Computed values

Compound, Space group, System, Functional, Remark, Result, measured
W2SeTe3, P-3m1, -, PET-MAD-S 1.6 (machine-learned potential), doubtful: it includes the strain energy of another functional's geometry, relative energy vs. the P3m1 ordering with 7% heteroatomic pairs -0.670 meV atom⁻¹, -
NiO, R-3m, -, WC, -, bulk modulus B 217 GPa, "bulk modulus = 173.3 GPa (trigonal, single crystal, 296 K, adiabatic, Hill average, ultrasonic pulse)"
Bi2MgO6Ti, R3, -, LDA, -, calculated E_gap 2.6 eV, -
Mg4ZnO5, I4/m, +1% biaxial strain in the (001) plane, PBEsol, -, a 6.745 Å; unit-cell parameter c 4.191 Å; mass density 4.225 g/cm^3; average nearest-neighbour interatomic distance 2.096 Å; smallest first-neighbour distance of zinc 2.095 Å; distance from zinc to the furthest atom in its first coordination sphere 2.166 Å, -